[PBEsol] CuSrSi (P6₃/mmc): crystallographic density D_x = 4.52 g/cm^3, total DOS at the Fermi energy = 0.74 per eV per atom